First-principles data

When Zn2GaSe3Br (space group P1) is calculated with r2SCAN+rVV10, the average volume per atom is 24 A^3/atom.

When BaBeSi (10-11) (space group P63/mmc) is calculated with r2SCAN+rVV10, the surface energy γ is 0.9 J m⁻².

When EuO(OH) (space group P21/m) is calculated with r2SCAN meta-GGA, the average volume per atom is 12 A^3/atom.

When WReSiB (space group I41/amd) is calculated with r2SCAN meta-GGA, the magnetization M is 0.0 Bohr magnetons per atom.

When AgBiSbTe4 (space group R3m) is calculated with r2SCAN+D4, the E_form is -0.1 eV atom⁻¹.

We ran GGA-PBE on BaIrP (210) (space group P213) and found that its surface energy γ is 0.9 J m⁻².

When Al2TeSe2 (space group Cc) is calculated with HSE06+D3, the calculated energy band gap is 1.8 eV.

We ran HSE06 hybrid DFT on Ge2TeSeS2 (space group C2) and found that its calculated energy band gap is 2.0 eV.

We ran r2SCAN meta-GGA on Ca2Pd3Ga (10-11) (space group R-3m) and found that its workfunction is 2.8 eV.

When AcAlF6 (space group R-3) is calculated with HSE06 hybrid DFT, the calculated direct band gap is 10.24 eV.

When Tm3Cu4Si4 (space group Immm) is calculated with r2SCAN meta-GGA, the E_form is -0.7 eV atom⁻¹.

When TlCuAl2Te4 (space group Amm2) is calculated with HSE06+D3, the average volume per atom is 29 A^3/atom.

We ran PBEsol on Ru: the Ru(0001) surface with 3 N and 2 H added, structure 706f58 and found that its total energy change from the initial state is -1.42 eV.

When CaInI3 (space group Cmcm) is calculated with HSE06 hybrid DFT, the calculated energy band gap is 3.7 eV.

We ran r2SCAN+rVV10 on CsPaO3 (space group Pm-3m) and found that its magnetization M is 0.0 Bohr magnetons per atom.

When Rb2NiF6 (space group Fm-3m) is calculated with QSGW, the calculated energy band gap is 8.1 eV.